Calculated properties

DFT (r2SCAN) predicts that Sn_In point defect close to the interface of amorphous Al2O3 on amorphous In3GaZn2O8 (5-coordinated site (all O) in amorphous In3GaZn2O8, 2.4 Å away from interface 1) (remark: one site in one model; shallow levels aren't counted) has a stable charge across the gap of amorphous In3GaZn2O8 of 1 e.